DFT results

[r2SCAN] Ca2Cu3Al5 intermetallic in Ibam: average QTAIM atomic volume of Ca = 14.0 Å3, average QTAIM atomic volume of Cu = 25.7 Å3, average QTAIM atomic volume of Al = 15.6 Å3
[r2SCAN] double perovskite Ba2YbTaO6: average QTAIM atomic volume of Ba = 22.6 Å3, average QTAIM atomic volume of Yb = 11.7 Å3, average QTAIM atomic volume of Ta = 8.8 Å3, average QTAIM atomic volume of O = 13.7 Å3
[r²SCAN+rVV10] C2H3CuN4S in P21/c: average QTAIM atomic volume of Cu = 13.3 Å3, average QTAIM atomic volume of C = 8.0 Å3, average QTAIM atomic volume of N = 10.8 Å3, average QTAIM atomic volume of H = 5.5 Å3, average QTAIM atomic volume of S = 23.6 Å3
[r2SCAN] CrTeS in F-43m: average QTAIM atomic volume of Cr = 10.2 Å3, average QTAIM atomic volume of Te = 32.2 Å3, average QTAIM atomic volume of S = 25.3 Å3